Computed values

SnO2, slab cut parallel to the (001) plane, about 8 Å thick, with Se for the outermost O by DFT (PBEsol) -> E_vac − E_CBM 5.31 eV
ScGaN2 [Pmmn], (010) surface plane, 9.0 Å film by revTPSS -> E_vac − E_CBM 2.51 eV